DFT results

We ran DFT (PBEsol) on the cobalt silicide Co3Si (P63/mmc, hexagonal) (uniaxially strained by +2.4% along [0001]) and found that its lowest Γ-point phonon frequency excluding acoustic modes (imaginary reported as negative) is 62.22 cm-1. We ran PET-MAD-S 1.6+D3(BJ) (machine-learned potential) on the indium gallium aluminum antimonide InGa2Al3Sb6 (P3m1, trigonal) and found that its lowest Γ-point phonon frequency excluding acoustic modes (imaginary reported as negative) is 27.18 cm-1. When the Pt-Mg-Al compound Pt9MgAl2 (P-3m1, trigonal) is calculated with DFT (r2SCAN), the lowest Γ-point phonon frequency excluding acoustic modes (imaginary reported as negative) is 32.18 cm-1. When In6P5Sb (P3m1, trigonal) is calculated with PET-OMat-S (machine-learned potential), the lowest Γ-point phonon frequency excluding acoustic modes (imaginary reported as negative) is 27.44 cm-1, the Tr(κL)/3 at 300 K is 8.643 W m⁻¹ K⁻¹, the lattice thermal conductivity perpendicular to the c axis at 300 K is 10.38 W m⁻¹ K⁻¹, the lattice thermal conductivity κL along c at 300 K is 5.176 W m⁻¹ K⁻¹ and the directionally averaged lattice thermal conductivity at 300 K without isotope scattering is 8.671 W m⁻¹ K⁻¹. When SiO2 (Ibam) (at 6 GPa) is calculated with rVV10 (remark: doubtful: it relaxed to a cell whose proportions differ from the given one's by over 8%), the lowest Γ-point phonon frequency excluding acoustic modes (imaginary reported as negative) is 247.8 cm-1. When the sodium aluminum selenide NaAlSe2 (R-3m, rhombohedral) is calculated with PET-OMat-S (machine-learned potential), the lowest Γ-point phonon frequency excluding acoustic modes (imaginary reported as negative) is 106.1 cm-1, the Tr(κL)/3 at 300 K is 2.792 W m⁻¹ K⁻¹, the lattice thermal conductivity perpendicular to the c axis at 300 K is 3.388 W m⁻¹ K⁻¹, the lattice thermal conductivity κL along c at 300 K is 1.599 W m⁻¹ K⁻¹ and the directionally averaged lattice thermal conductivity at 300 K without isotope scattering is 2.822 W m⁻¹ K⁻¹. When the copper indium germanide CuInGe (F-43m, cubic) is calculated with DFT (PBEsol), the lowest Γ-point phonon frequency excluding acoustic modes (imaginary reported as negative) is 58.13 cm-1. When Cu3AsSe4 (P-43m, cubic) (external pressure of 1 GPa) is calculated with PET-OMat-S (machine-learned potential), the lowest Γ-point phonon frequency excluding acoustic modes (imaginary reported as negative) is 50.01 cm-1. We ran DFT (PBEsol) on the Ba-Mg-Al compound BaMgAl3 (I-4m2, tetragonal) and found that its lowest Γ-point phonon frequency excluding acoustic modes (imaginary reported as negative) is 107.1 cm-1, its ab-plane electron-phonon resistivity at 300 K is 18.22 uOhm cm, its phonon contribution to the c-axis resistivity at 300 K is 36.47 uOhm cm, its EPC constant λ is 0.292 and its average distance an electron travels between collisions at 300 K is 10.71 nm. We ran DFT (PBEsol) on Ga3Al2As3P2 (Cm) (+1.5% shear strain between [001] and [010]) and found that its lowest Γ-point phonon frequency excluding acoustic modes (imaginary reported as negative) is 68.52 cm-1. When GeBi2Te4 (R-3m, rhombohedral) (ε = -1.5% along [0001], all other strain components zero) is calculated with rVV10, the lowest Γ-point phonon frequency excluding acoustic modes (imaginary reported as negative) is 14.42 cm-1. When spinel Mg2GeO4 (under biaxial strain of -1% in the (001) plane) is calculated with DFT (PBEsol), the lowest Γ-point phonon frequency excluding acoustic modes (imaginary reported as negative) is 200.8 cm-1, the average electronic part of the relative permittivity is 3.429, the directionally averaged long-wavelength refractive index is 1.852 and the birefringence n∥ − n⊥ relative to the optic axis is 0.010. In experiments on unstrained Mg2GeO4 (spinel, Fd-3m), the refractive index is 1.768 (at 589 nm).